With r²SCAN+U, we obtain for CuCo2F6 [P42/mnm] a volume of 11 Å3/atom.